Task: estimate the r2SCAN result for AlIn2Sb3 (Imm2).
Answer: theoretical smallest direct gap 0.627 eV

Task: estimate the GFN1-xTB (tight binding) result for Bi5Sb3Se12 (Pm) (+3.6% shear, axes [100] and [010]).
Answer: energy relative to the unstrained cell 3.679 meV/atom and shear stress 1.380 GPa